DFT results

crystal; space group; functional; result
BaB4O7; C2; GGA-PBE; atomic volume 9 Å³/atom
MnReCl6; R-3; r²SCAN+U; "mass density 4.15 g/cc; signed distance to the hull of all other phases (positive above) 58 meV per atom"